Compound	Space group	Functional	Fraction of electron scattering due to polar phonons in the pure crystal at 600 K [%]	AMSET n-type PF_best/PF_worst at 600 K and the optimal doping for the best axis	(S²σ)_max along the best-performing axis (n-type, T = 600 K, AMSET) [μW/(cm K²)]	Electrical conductivity at an electron concentration of 10¹⁹ cm⁻³ and 600 K (AMSET) [S/cm]	Electron drift mobility μ computed using AMSET at a carrier density of 10¹⁹ cm⁻³ and 600 K [cm2/V·s]
aluminum bismuth arsenide Al2BiAs	I-42d	AMSET without the carriers' screening of phonons (r2SCAN's bands fitted to HSE06's, with spin-orbit coupling)	89	1.7	42.5	162	101
silver gallium aluminum sulfide Ag2GaAlS4	I-4	AMSET without the carriers' screening of phonons (r2SCAN's bands fitted to HSE06's, with spin-orbit coupling)	92	1.0	4.2	93	58
Cd3TeS2	Fdd2	AMSET without the carriers' screening of phonons (r2SCAN's bands fitted to HSE06's, with spin-orbit coupling)	96	1.0	3.9	147	92
stannite Cu2HgGeS4	I-42m	AMSET without the carriers' screening of phonons (r2SCAN's bands fitted to HSE06's, with spin-orbit coupling)	94	1.2	6.1	188	117
monoclinic Cu2SiS3	Cc	AMSET without the carriers' screening of phonons (r2SCAN's bands fitted to HSE06's, with spin-orbit coupling)	73	2.9	14.4	36	22
LiGaTeS	I212121	AMSET without the carriers' screening of phonons (r2SCAN's bands fitted to HSE06's, with spin-orbit coupling)	95	1.5	11.4	38	24
magnesium cadmium selenide MgCd3Se4	P-43m	AMSET without the carriers' screening of phonons (r2SCAN's bands fitted to HSE06's, with spin-orbit coupling)	96	1.0	3.5	130	81
wurtz-stannite Li2CdSnS4	-	AMSET without the carriers' screening of phonons (r2SCAN's bands fitted to HSE06's, with spin-orbit coupling)	95	1.6	3.4	42	26